Simulation summary

rubidium manganese oxide RbMnO2 [P21/m]
functional: r²SCAN+rVV10
largest atomic moment: 3.13 μB
magnetisation: 0.00 T
lead of parallel spins over the best other order: -84.6 meV per magnetic atom

EuSi(PO4)2 [C2/m]
functional: r²SCAN
energy of formation: -2.78 eV/atom